Calculated properties

Within PET-OMAD-S (machine-learned potential), HfTaZnGa in I4̄m2, No. 119 is found to have an elastic stiffness c44 of 104.1 GPa, a VRH Poisson's ratio of 0.306, a longitudinal sound velocity vl (polycrystalline) of 4.260 km s⁻¹, a transverse wave speed cT in a polycrystalline solid of 2.251 km s⁻¹ and a Debye temperature derived from elastic moduli of 294.0 K.
Within BEEF-vdW, LiCuGa₂Se₄ in I4̄2m, No. 121 (+1% strain applied along the [100] axis) is found to have a strain energy per atom of 0.280 meV atom⁻¹ and a σ_uniaxial (tensile > 0) of 0.393 GPa.
Within HISS, Cu2Ga2Ge in P-3m1 is found to have a D(E) averaged from about 0.2 eV below to about 0.2 eV above EF of 0.269 states/eV per atom.
CaZn₂Ag₂ in I4/mmm, No. 139 was studied in GGA-PBEsol, where its average volume per atom equals 19.4 Å³ per atom.
Within r²SCAN, Ga₂Al₃Sb₅ in Cm, No. 8 is found to have a lowest optical phonon frequency at Γ (imaginary shown as negative) of 55.91 cm⁻¹.
InGa₄P₃As₂ in Imm2, No. 44 was studied in GFN1-xTB (tight binding), where its average volume per atom equals 23.3 Å³ per atom.
Rb3K3Hg3Te2Se in Imm2 was studied in r²SCAN, where its theoretical lowest direct bandgap equals 2.232 eV.
Within PET-OMat-S (machine-learned potential), Mn₂Co₃Tl in Cmmm, No. 65 (cell parameters taken from Mn₂Co₃Al) is found to have a lowest optical phonon frequency at Γ (imaginary shown as negative) of 91.47 cm⁻¹.
Co₂NiCu₃Sn₆ in R3̄, No. 148 (external pressure of 4 GPa) was studied in PET-OMAD-S (machine-learned potential) (remark: without LO-TO splitting), where its highest optical phonon frequency at Γ equals 267 cm⁻¹.
Within r²SCAN, CsK2AsO4 in I-42m (at 10 GPa) is found to have an average volume per atom of 16.8 Å³ per atom.
HgTlAlSeTe₃ in P1, No. 1 was studied in PET-OMAD-S (machine-learned potential), where its average volume per atom equals 31.5 Å³ per atom.
TaNb₃BC₃ in Cm, No. 8 was studied in GGA-PBEsol, where its average volume per atom equals 10.8 Å³ per atom.